DFT results

1. Ta4Ir5In [Pmmm]: r²SCAN interband ε2 (0.5 eV) 58, interband ε2 (0.75 eV) 34, interband ε2 (1 eV) 26, interband ε2 (1.25 eV) 18, interband ε2 (1.5 eV) 16, interband ε2 (2 eV) 20
2. HfRh₄Zn₂Al [P4/mmm]: r²SCAN interband ε2 (0.5 eV) 28, interband ε2 (0.75 eV) 26, interband ε2 (1 eV) 25, interband ε2 (1.25 eV) 23, interband ε2 (1.5 eV) 24, interband ε2 (2 eV) 18